DFT results

SnIn3Cu2 (space group R3m); G₀W₀@r²SCAN; lifetime of electrons at 2 eV by G0W0 16.1 fs; inelastic mean free path of electrons at 2 eV by G0W0 20.6 nm; inelastic mean free path of electrons at 5 eV by G0W0 3.5 nm; lifetime of holes at 2 eV by G0W0 11.3 fs; inelastic mean free path of holes at 2 eV by G0W0 9.1 nm
Au6Y2Lu (space group I4/mmm), start: r²SCAN; G₀W₀@r²SCAN; lifetime of electrons at 2 eV by G0W0 14.6 fs; inelastic mean free path of electrons at 2 eV by G0W0 6.2 nm; lifetime of holes at 2 eV by G0W0 10.4 fs; inelastic mean free path of holes at 2 eV by G0W0 6.3 nm; inelastic mean free path of electrons at 5 eV by G0W0 0.7 nm
Zn2HgAg2 (space group P4/mbm); G₀W₀@r²SCAN; lifetime of electrons at 2 eV by G0W0 19.2 fs; inelastic mean free path of electrons at 2 eV by G0W0 21.5 nm; inelastic mean free path of electrons at 5 eV by G0W0 4.4 nm; lifetime of holes at 2 eV by G0W0 13.4 fs; inelastic mean free path of holes at 2 eV by G0W0 14.5 nm
ZnCdHg (space group Ama2); G₀W₀@r²SCAN; lifetime of electrons at 2 eV by G0W0 18.5 fs; inelastic mean free path of electrons at 2 eV by G0W0 25.9 nm; inelastic mean free path of electrons at 5 eV by G0W0 4.1 nm; lifetime of holes at 2 eV by G0W0 13.5 fs; inelastic mean free path of holes at 2 eV by G0W0 18.4 nm
BiIn4Au2 (space group R-3m), start: r²SCAN; G₀W₀@r²SCAN; lifetime of electrons at 2 eV by G0W0 12.8 fs; inelastic mean free path of electrons at 2 eV by G0W0 12.4 nm; lifetime of holes at 2 eV by G0W0 7.6 fs; inelastic mean free path of holes at 2 eV by G0W0 6.0 nm; inelastic mean free path of electrons at 5 eV by G0W0 2.9 nm
IrSi2 (space group Fm-3m); G₀W₀@r²SCAN; lifetime of electrons at 2 eV by G0W0 12.2 fs; inelastic mean free path of electrons at 2 eV by G0W0 9.3 nm; inelastic mean free path of electrons at 5 eV by G0W0 2.1 nm; lifetime of holes at 2 eV by G0W0 7.2 fs; inelastic mean free path of holes at 2 eV by G0W0 4.8 nm
NiTiH3 (space group Cmcm); G₀W₀@r²SCAN; lifetime of electrons at 2 eV by G0W0 2.5 fs; inelastic mean free path of electrons at 2 eV by G0W0 0.5 nm; inelastic mean free path of electrons at 5 eV by G0W0 0.2 nm; lifetime of holes at 2 eV by G0W0 4.4 fs; inelastic mean free path of holes at 2 eV by G0W0 0.6 nm
AlGa3 (space group Cm); G₀W₀@r²SCAN; lifetime of electrons at 2 eV by G0W0 16.0 fs; inelastic mean free path of electrons at 2 eV by G0W0 18.4 nm; inelastic mean free path of electrons at 5 eV by G0W0 3.0 nm; lifetime of holes at 2 eV by G0W0 12.9 fs; inelastic mean free path of holes at 2 eV by G0W0 13.2 nm
Ba3Cs (space group Fm-3m), start: r²SCAN; G₀W₀@r²SCAN; lifetime of electrons at 2 eV by G0W0 1.8 fs; inelastic mean free path of electrons at 2 eV by G0W0 0.6 nm; lifetime of holes at 2 eV by G0W0 0.7 fs; inelastic mean free path of holes at 2 eV by G0W0 0.3 nm; inelastic mean free path of electrons at 5 eV by G0W0 0.2 nm
Zr2Se3 (space group C2/m), start: r²SCAN; G₀W₀@r²SCAN; lifetime of electrons at 2 eV by G0W0 2.9 fs; inelastic mean free path of electrons at 2 eV by G0W0 0.6 nm; lifetime of holes at 2 eV by G0W0 15.3 fs; inelastic mean free path of holes at 2 eV by G0W0 5.3 nm; inelastic mean free path of electrons at 5 eV by G0W0 0.6 nm
LiTi3S4 (space group P-3m1), start: r²SCAN; G₀W₀@r²SCAN; lifetime of electrons at 2 eV by G0W0 2.0 fs; inelastic mean free path of electrons at 2 eV by G0W0 0.3 nm; lifetime of holes at 2 eV by G0W0 5.8 fs; inelastic mean free path of holes at 2 eV by G0W0 2.1 nm; inelastic mean free path of electrons at 5 eV by G0W0 0.7 nm
Sn3SbAs2 (space group I4/mmm), start: r²SCAN; G₀W₀@r²SCAN; lifetime of electrons at 2 eV by G0W0 11.7 fs; inelastic mean free path of electrons at 2 eV by G0W0 11.9 nm; lifetime of holes at 2 eV by G0W0 8.5 fs; inelastic mean free path of holes at 2 eV by G0W0 9.2 nm; inelastic mean free path of electrons at 5 eV by G0W0 2.8 nm
BiSb (space group I4mm); G₀W₀@r²SCAN; lifetime of electrons at 2 eV by G0W0 19.4 fs; inelastic mean free path of electrons at 2 eV by G0W0 29.6 nm; inelastic mean free path of electrons at 5 eV by G0W0 2.7 nm; lifetime of holes at 2 eV by G0W0 13.9 fs; inelastic mean free path of holes at 2 eV by G0W0 15.1 nm
Cu3Se4 (space group P-3m1), start: r²SCAN; G₀W₀@r²SCAN; lifetime of electrons at 2 eV by G0W0 2.2 fs; inelastic mean free path of electrons at 2 eV by G0W0 1.1 nm; lifetime of holes at 2 eV by G0W0 3.7 fs; inelastic mean free path of holes at 2 eV by G0W0 0.9 nm; inelastic mean free path of electrons at 5 eV by G0W0 1.9 nm
Y4Zn3Ga (space group R-3m); G₀W₀@r²SCAN; lifetime of electrons at 2 eV by G0W0 4.2 fs; inelastic mean free path of electrons at 2 eV by G0W0 1.7 nm; inelastic mean free path of electrons at 5 eV by G0W0 0.6 nm; lifetime of holes at 2 eV by G0W0 3.0 fs; inelastic mean free path of holes at 2 eV by G0W0 1.4 nm
Ti3Rh2SnO (space group Fd-3m), start: r²SCAN; G₀W₀@r²SCAN; lifetime of electrons at 2 eV by G0W0 4.0 fs; inelastic mean free path of electrons at 2 eV by G0W0 0.5 nm; lifetime of holes at 2 eV by G0W0 7.5 fs; inelastic mean free path of holes at 2 eV by G0W0 1.3 nm; inelastic mean free path of electrons at 5 eV by G0W0 0.4 nm
LuTe3 (space group Cmcm), start: r²SCAN; G₀W₀@r²SCAN; lifetime of electrons at 2 eV by G0W0 14.4 fs; inelastic mean free path of electrons at 2 eV by G0W0 11.4 nm; lifetime of holes at 2 eV by G0W0 7.6 fs; inelastic mean free path of holes at 2 eV by G0W0 3.5 nm; inelastic mean free path of electrons at 5 eV by G0W0 2.1 nm
ZnHgAg (space group I4mm); G₀W₀@r²SCAN; lifetime of electrons at 2 eV by G0W0 17.2 fs; inelastic mean free path of electrons at 2 eV by G0W0 22.5 nm; inelastic mean free path of electrons at 5 eV by G0W0 5.1 nm; lifetime of holes at 2 eV by G0W0 14.5 fs; inelastic mean free path of holes at 2 eV by G0W0 18.4 nm
Al3Zn5Ag3 (space group R3m), start: r²SCAN; G₀W₀@r²SCAN; lifetime of electrons at 2 eV by G0W0 12.9 fs; inelastic mean free path of electrons at 2 eV by G0W0 12.7 nm; lifetime of holes at 2 eV by G0W0 12.5 fs; inelastic mean free path of holes at 2 eV by G0W0 12.4 nm; inelastic mean free path of electrons at 5 eV by G0W0 3.7 nm
NaCl-type ThP; G₀W₀@r²SCAN; lifetime of electrons at 2 eV by G0W0 8.9 fs; inelastic mean free path of electrons at 2 eV by G0W0 1.5 nm; inelastic mean free path of electrons at 5 eV by G0W0 0.4 nm; lifetime of holes at 2 eV by G0W0 13.8 fs; inelastic mean free path of holes at 2 eV by G0W0 5.5 nm
TiNiPd2 (space group Cmcm), start: r²SCAN; G₀W₀@r²SCAN; lifetime of electrons at 2 eV by G0W0 4.1 fs; inelastic mean free path of electrons at 2 eV by G0W0 1.1 nm; lifetime of holes at 2 eV by G0W0 6.9 fs; inelastic mean free path of holes at 2 eV by G0W0 1.1 nm; inelastic mean free path of electrons at 5 eV by G0W0 0.9 nm
ScPdTe (space group F-43m), start: r²SCAN; G₀W₀@r²SCAN; lifetime of electrons at 2 eV by G0W0 1.1 fs; inelastic mean free path of electrons at 2 eV by G0W0 0.5 nm; lifetime of holes at 2 eV by G0W0 9.8 fs; inelastic mean free path of holes at 2 eV by G0W0 5.0 nm; inelastic mean free path of electrons at 5 eV by G0W0 0.5 nm
RuAs (space group Pnma), start: r²SCAN; G₀W₀@r²SCAN; lifetime of electrons at 2 eV by G0W0 7.8 fs; inelastic mean free path of electrons at 2 eV by G0W0 2.7 nm; lifetime of holes at 2 eV by G0W0 3.6 fs; inelastic mean free path of holes at 2 eV by G0W0 0.8 nm; inelastic mean free path of electrons at 5 eV by G0W0 1.0 nm
TiY2N3 (space group P6_3/mmc), start: r²SCAN; G₀W₀@r²SCAN; lifetime of electrons at 2 eV by G0W0 2.6 fs; inelastic mean free path of electrons at 2 eV by G0W0 0.7 nm; lifetime of holes at 2 eV by G0W0 23.4 fs; inelastic mean free path of holes at 2 eV by G0W0 3.6 nm; inelastic mean free path of electrons at 5 eV by G0W0 1.1 nm